DFT results

[PW91] In3Y2Cd3 (P-6m2, No. 187): electronic density of states near the Fermi level (within about 0.2 eV) = 0.555 states/eV per atom
[r²SCAN] Na2CoFeO4 (P-3m1) (remark: doubtful): electronic density of states near the Fermi level (within about 0.2 eV) = 0.439 states/eV per atom, spin polarization near E_F = 13.07 %
[AM05] Ni2PdFe (R3m, No. 160), uniaxial strain ε = -3% along [0001]: electronic density of states near the Fermi level (within about 0.2 eV) = 1.279 states/eV per atom, avg. Fermi velocity v_F = 2.468 10⁵ m/s, spin polarization near E_F = -72.04 %, largest atomic spin magnetic moment = 2.773 μ_B
[LDA] ReSeTe (P63mc): electronic density of states near the Fermi level (within about 0.2 eV) = 0.813 states/eV per atom